Computed values

When AsS2 (space group C2/m) (in the SbS2 lattice) is calculated with PET-OMat-S+D3(BJ) (machine-learned potential) (remark: without LO-TO splitting), the highest Γ-point phonon frequency is 477 1/cm.
When Pb3ZnSnTe5 (space group R3m) (in the Pb3CdSnTe5 lattice) is calculated with DFT (r2SCAN) (remark: without LO-TO splitting), the highest Γ-point phonon frequency is 126 1/cm.